First-principles data

According to HSE06 hybrid DFT, the (1 1 0) facet of VPd (P4/mmm) (5.6 Å thick film) (remark: doubtful: it includes the strain energy of another functional's geometry) has a surface energy of 2.30 J/m². At the PBEsol+DMFT level, Au substituting for Co in NbRuCoAg (Pmmm) (1 in 8) shows a largest lasting moment of a d shell in the paramagnet of 0.781 μB and a largest instantaneous moment of a d shell of 1.738 μB. According to r2SCAN meta-GGA, a (110)-cut slab of VIr$_8$ (≈11-Å-thick layer, film plane {100} in the underlying cubic frame, outermost Ir exchanged for Co) (remark: doubtful) has a work function of 4.09 eV. According to PET-OMat-S (machine-learned potential), Ta5NbTe8 (Pm) has a formation energy of -0.33 eV per atom. According to HSE06 hybrid DFT, LaRhGa (P$\bar{6}$2m) has a calculated band gap of 0.00 eV. According to BLYP, the (11$\bar{2}$0) facet of ordered Li$_3$As$_{0.5}$Sb$_{0.5}$ (P$\bar{6}$m2) (9.0 Å thick film) has an electron affinity of 2.43 eV. According to WC, the (110) surface of RbKCdO2 (I4mm) (8.5 Å film) has a calculated smallest direct gap of 1.755 eV. According to r²SCAN+SOC, LaRu$_2$GeN (Cmcm) (remark: doubtful: it includes the strain energy of another functional's geometry) has a formation energy of -0.71 eV per atom.